Simulation summary

Calculations on a neutral oxygen vacancy (next to 2 Al) in Ba2AlNbO6 (#123) (40 atoms per supercell) with DFT (PBEsol) (remark: doubtful: the moment doesn't fit the electron count, so bands are partly filled on this k-mesh) yield a M_tot per cell of 0.769 μ_B and a maximum site-projected spin moment of 0.099 μ_B.
Calculations on an iodine atom occupying a selenium lattice site in La2OSeF2 (#166) (1/6 substitution) with r2SCAN+D3(BJ) (remark: doubtful: the run may have ended in a false, metastable or unconverged electronic or spin state) yield a M_tot per cell of 0.001 μ_B and a maximum site-projected spin moment of 0.000 μ_B.
With DFT (PBEsol), we obtain for a lead atom occupying an indium lattice site in In2V2O7 (#12) (12.5% Pb doping) a M_tot per cell of 7 μ_B and a maximum site-projected spin moment of 0.780 μ_B.
Calculations on As substituting for Te in CsRbTeSe (P3m1) (1 in 9) with DFT (PBEsol) (remark: doubtful: the moment doesn't fit the electron count, so bands are partly filled on this k-mesh) yield a M_tot per cell of 1.192 μ_B and a maximum site-projected spin moment of 0.360 μ_B.
Calculations on a neutral silicon vacancy in BaSrSi (#216) (24 atoms per supercell) with N12 yield a M_tot per cell of 2 μ_B and a maximum site-projected spin moment of 0.050 μ_B.
With DFT-LDA, we obtain for a ruthenium atom occupying an iron lattice site (site 2 of 3) in Li4NbFe3O12 (#3) (1/6 substitution) (remark: not the ground state; doubtful) a M_tot per cell of 12 μ_B and a maximum site-projected spin moment of 2.105 μ_B.
Calculations on Cd substituting for Na in Na4BeAlSi4O12Cl (I-4) (1 in 8) with DFT (PBEsol) yield a M_tot per cell of 1 μ_B and a maximum site-projected spin moment of 0.242 μ_B.
Calculations on a tin atom occupying a tantalum lattice site in Ta2O5 (#59) (12.5% Sn doping) with DD-RSH-CAM (remark: doubtful) yield a M_tot per cell of 1 μ_B.
With TM, we obtain for an indium atom occupying a titanium lattice site in Hf2TiSiC4 (#156) (1/4 substitution) a M_tot per cell of 0.935 μ_B and a maximum site-projected spin moment of 0.085 μ_B.
With TASK, we obtain for a lithium atom occupying a silicon lattice site in 3C-SiC (#216) (1/27 substitution) a M_tot per cell of 3 μ_B and a maximum site-projected spin moment of 0.207 μ_B.
With r2SCAN-L, we obtain for O substituting for F (next to 1 Ga) in MgAg2GaF7 (Imma) (1 in 28) a M_tot per cell of 1 μ_B and a maximum site-projected spin moment of 0.333 μ_B.
Calculations on a copper atom occupying a zinc lattice site in gahnite (ZnAl2O4) (1/8 substitution) with DFT (r2SCAN) yield a M_tot per cell of 1 μ_B.
With PBEsol+D3(BJ), we obtain for a neutral Al-on-Te antisite in Al2SnTe (I-42d) (32-atom cell) (remark: doubtful: the moment doesn't fit the electron count, so bands are partly filled on this k-mesh) a M_tot per cell of 0.626 μ_B and a maximum site-projected spin moment of 0.126 μ_B.
Calculations on a silver atom occupying a platinum lattice site in CrPtPd6 (#123) (1/4 substitution) with mBEEF (remark: doubtful) yield a M_tot per cell of 8.362 μ_B.
Calculations on a neutral chlorine interstitial in Cd3AsCl2Br (#6) (28 atoms per supercell) with DFT-LDA (remark: doubtful) yield a M_tot per cell of 0.333 μ_B and a maximum site-projected spin moment of 0.109 μ_B.
With DFT (PBEsol), we obtain for a cerium atom occupying a tungsten lattice site in scheelite-type BaWO4 (#88) (1/4 substitution) a M_tot per cell of 2 μ_B and a maximum site-projected spin moment of 0.397 μ_B.
With DFT (PBEsol), we obtain for a neutral fluorine vacancy in Rb2CdNiF6 (#225) (30 atoms per supercell) (remark: not the ground state) a M_tot per cell of 5 μ_B and a maximum site-projected spin moment of 1.623 μ_B.
With DFT (r2SCAN), we obtain for a neutral arsenic vacancy (site 2 of 4) in Ga7P3As4 (#160) (42 atoms per supercell) (remark: doubtful: the moment doesn't fit the electron count, so bands are partly filled on this k-mesh) a M_tot per cell of 0.625 μ_B and a maximum site-projected spin moment of 0.062 μ_B.
With hybrid DFT (HSE06), we obtain for a tellurium atom occupying an antimony lattice site in CsSnSb (#186) (1/8 substitution) (remark: doubtful) a M_tot per cell of 0.000 μ_B and a maximum site-projected spin moment of 0.000 μ_B.
With r2SCAN+D3(BJ), we obtain for a titanium atom occupying a tantalum lattice site in Ba3Ta2O8 (#166) (1/4 substitution) a M_tot per cell of 1 μ_B and a maximum site-projected spin moment of 0.334 μ_B.
Calculations on a phosphorus atom occupying a selenium lattice site (site 3 of 4) in ordered SnS1.2Se0.8 (#8) (1/8 substitution) with SCAN+rVV10 (remark: doubtful) yield a M_tot per cell of 0.334 μ_B and a maximum site-projected spin moment of 0.078 μ_B.
Calculations on a neutral germanium vacancy (site 3 of 3) in SrGe2O5 (#2) (48 atoms per supercell) with DFT (PBEsol) yield a M_tot per cell of 2 μ_B and a maximum site-projected spin moment of 0.548 μ_B.
With DFT (r2SCAN), we obtain for an iridium atom occupying a tin lattice site in pyrite-type SnO2 (#205) (1/8 substitution) a M_tot per cell of 0.999 μ_B and a maximum site-projected spin moment of 0.635 μ_B.
Calculations on neutral antisite platinum on the silver sublattice in Pt2AgS3 (#164) (36 atoms per supercell) with DFT (r2SCAN) (remark: doubtful: the moment doesn't fit the electron count, so bands are partly filled on this k-mesh) yield a M_tot per cell of 0.852 μ_B and a maximum site-projected spin moment of 0.313 μ_B.